Computed values

crystal & case & method & remark & k$_{∥}$ (Cartesian, interatomic, along the bond) [eV/Å²] & fraction of the band's vibrational character from the assigned motion [%] \\
\hline
OH-terminated amorphous InGaZnO$_{4}$ (6.9 OH nm⁻²) & band of the antisymmetric Al-C stretch of CH3 bonded to Al (mixed with the skeletal bend at Al bonded to two C and two O; one mode per cell) at the reacting site before the step O-H* + O-AlMe2* → (O)2AlMe* + CH4 (earlier: AlMe3 monomer binds at O-H and loses Me as CH4), 1.2 nm² cell & r2SCAN+rVV10 & one small patch, and a learned potential made the glass; noisy force constants & 11.5 & 60 \\